Formula; Theory; Remark; Result
hexagonal AlN(10-10) covered by trigonal SiO2(10-10), coincidence cell 2; r2SCAN+rVV10 with HSE06 band edges; -; "ΔE_v (SiO2 relative to AlN) -2.17 eV; ΔE_c (SiO2 relative to AlN) 0.0531 eV"
trigonal Ho2O2Se(01-11) covered by cubic LiBr(100); r2SCAN+rVV10 with HSE06 band edges; 4f levels left out; "ΔE_v (LiBr relative to Ho2O2Se) -1.81 eV; ΔE_c (LiBr relative to Ho2O2Se) 1.36 eV"
cubic Cs2SnCl6(100) covered by cubic Rb2PbCl6(100), coincidence cell 3; r2SCAN+rVV10 with HSE06 band edges; -; "ΔE_v (Rb2PbCl6 relative to Cs2SnCl6) 0.0505 eV; ΔE_c (Rb2PbCl6 relative to Cs2SnCl6) -1.59 eV"
rhombohedral KHoS2(10-14) covered by cubic BaO(100), coincidence cell 2; r2SCAN+rVV10 with HSE06 band edges; 4f levels left out; "ΔE_v (BaO relative to KHoS2) -0.104 eV; ΔE_c (BaO relative to KHoS2) -0.0574 eV"
Fm-3m SrF2(110) on F-43m ZnSe(110); r2SCAN+rVV10 with HSE06 band edges; -; "ΔE_v (SrF2 relative to ZnSe) -4.78 eV; ΔE_c (SrF2 relative to ZnSe) 1.95 eV"
I41/a BaWO4(001) on I4mm BaSrTi2O6(110) [perovskite (100)]; r2SCAN+rVV10 with HSE06 band edges; -; "ΔE_v (BaWO4 relative to BaSrTi2O6) -1.37 eV; ΔE_c (BaWO4 relative to BaSrTi2O6) 1.54 eV"
orthorhombic CaBr2(100) covered by cubic NaF(100), coincidence cell 3; r2SCAN+rVV10 with HSE06 band edges; -; "ΔE_v (NaF relative to CaBr2) -0.508 eV; ΔE_c (NaF relative to CaBr2) 2.44 eV"
cubic GaP(110) covered by cubic SrTiO3(110); r2SCAN+rVV10 with HSE06 band edges; -; "ΔE_v (SrTiO3 relative to GaP) -3.07 eV; ΔE_c (SrTiO3 relative to GaP) -1.94 eV"
tetragonal HfSiO4(101) covered by cubic NaCl(110); r2SCAN+rVV10 with HSE06 band edges; -; "ΔE_v (NaCl relative to HfSiO4) -0.0311 eV; ΔE_c (NaCl relative to HfSiO4) -0.636 eV"
cubic CaF2(111) covered by cubic BaO(100); r2SCAN+rVV10 with HSE06 band edges; -; "ΔE_v (BaO relative to CaF2) 4.70 eV; ΔE_c (BaO relative to CaF2) -1.57 eV"
cubic Y2O3(110) covered by cubic Gd2O3(110); r2SCAN+rVV10 with HSE06 band edges; 4f levels left out; "ΔE_v (Gd2O3 relative to Y2O3) 0.192 eV; ΔE_c (Gd2O3 relative to Y2O3) -0.0948 eV"
cubic NaI(110) covered by cubic Mg2Si(110); r2SCAN+rVV10 with HSE06 band edges; -; "ΔE_v (Mg2Si relative to NaI) 3.24 eV; ΔE_c (Mg2Si relative to NaI) -0.695 eV"
cubic ThO2(110) covered by tetragonal LaOF(100), coincidence cell 2; r2SCAN+rVV10 with HSE06 band edges; -; "ΔE_v (LaOF relative to ThO2) -0.0770 eV; ΔE_c (LaOF relative to ThO2) 0.285 eV"
Fm-3m MgO(100) on P42/mnm FeGa3(101), fit 2; r2SCAN+rVV10 with HSE06 band edges; -; "ΔE_v (MgO relative to FeGa3) -3.13 eV; ΔE_c (MgO relative to FeGa3) 2.64 eV"
tetragonal FeGa3(001) covered by cubic KCl(100); r2SCAN+rVV10 with HSE06 band edges; -; "ΔE_v (KCl relative to FeGa3) -3.57 eV; ΔE_c (KCl relative to FeGa3) 2.10 eV"
SiC(110) (F-43m) covered by orthorhombic MgB4(101); r2SCAN+rVV10 with HSE06 band edges; -; "ΔE_v (MgB4 relative to SiC) 1.94 eV; ΔE_c (MgB4 relative to SiC) 0.395 eV"